Calculated properties

rev-vdW-DF2 run on elementary step RhCl(CO)2(ads) + H(ads) → Rh(CO)2(ads) + HCl(ads) on RhAl(110) (Al/Rh termination) precovered with 11.9 H atoms/nm², supercell area of 1.01 nm² finished: Rh-Cl distance in the transition state (breaking bond) = 2.62 Å, Cl-H distance in the transition state (forming bond) = 1.77 Å, magnitude of the transition state's imaginary frequency (rigid slab) = 558 cm-1, net Bader charge on the adsorbate in the transition state = -1.09 e, zero-point correction to the forward barrier = -0.06 eV